DFT results

Task: estimate the PET-OMAD-S (machine-learned potential) result for TiSSe (P-6m2) (P-6m2 order with 50% unlike pairs) (remark: doubtful: it includes the strain energy of another functional's geometry).
Answer: energy relative to the P-6m2 order with 0% unlike pairs -3.838 meV/atom